According to DD-r2SCANH, magnesium silicofluoride [P312, no. 149] has a calculated band gap of 14.74 eV.

At the HSE level, Te3S [P3_121, no. 152] shows a calculated band gap of 1.15 eV.

According to r2SCAN+rVV10, Fr4SF2 [Cmmm, no. 65] has a calculated band gap of 1.96 eV.

At the HSE level, Ag2HgTiS4 [Pmn21] shows a calculated band gap of 1.91 eV.